Hf2GaC [P63/mmc], (11-20) surface, 6.5 Å film / DFT (r2SCAN) / surface energy σ 2.31 J/m²
orthorhombic VWAsP [Pmn21, no. 31], (010) surface, 5.7 Å film / r2SCAN+D3(BJ)-ATM / surface energy σ 2.42 J/m²
BaPd2Ga [R-3m], (11-20) surface, 8.8 Å film / DFT-PBEsol / surface energy σ 0.94 J/m²
tetragonal CaRh2GaGe [I4mm, no. 107], (100) surface, 8.3 Å film / hybrid DFT (HSE06) (remark: doubtful: it includes the strain energy of another functional's geometry) / surface energy σ 1.54 J/m²
rhombohedral HfTiNi2Si2 [R3m, no. 160], (11-20) surface, 7.9 Å film / GAM / surface energy σ 2.31 J/m²
orthorhombic Cd2HgS3 [Cmc21, no. 36], (010) surface, 10.8 Å film / DFT-PBEsol / surface energy σ 0.32 J/m²
tetragonal Hf3Al2 [P42/mnm, no. 136], (100) surface, 11.2 Å film / r2SCAN+SOC (remark: doubtful: it includes the strain energy of another functional's geometry) / surface energy σ 2.15 J/m²
orthorhombic Sr2BeP2 [Cmc21, no. 36], (100) surface, 3.9 Å film / HSEsol+SOC (remark: doubtful: it includes the strain energy of another functional's geometry) / surface energy σ 0.69 J/m²
LaRhIn2 [Cmcm], (001) surface, 15.8 Å film / optB88-vdW (remark: doubtful: it includes the strain energy of another functional's geometry) / surface energy σ 1.15 J/m²
rhombohedral MgCd4S2Te3 [R3m, no. 160], (11-20) surface, 4.4 Å film / BEEF-vdW (remark: doubtful: it includes the strain energy of another functional's geometry) / surface energy σ 0.23 J/m²
YZrBi [P4/nmm], (100) surface, 10.8 Å film / rev-vdW-DF2 (remark: doubtful: it includes the strain energy of another functional's geometry) / surface energy σ 1.38 J/m²
rhombohedral Ta5Nb2Co6 [R-3m, no. 166], (10-11) surface, 8.4 Å film / hybrid DFT (HSE06) (remark: doubtful: it includes the strain energy of another functional's geometry) / surface energy σ 3.17 J/m²